DFT results

Crystal & Space group & Theory & Result \\
\hline
Ge$_3$LaNi & Cmmm, orthorhombic & r²SCAN & avg. Bader vol. (La) 21.4 Å3; avg. Bader vol. (Ni) 14.4 Å3; avg. Bader vol. (Ge) 20.4 Å3 \\
Sc2Mg2Ag & I4/mmm & r²SCAN & avg. Bader vol. (Sc) 15.1 Å3; avg. Bader vol. (Mg) 24.7 Å3; avg. Bader vol. (Ag) 30.2 Å3 \\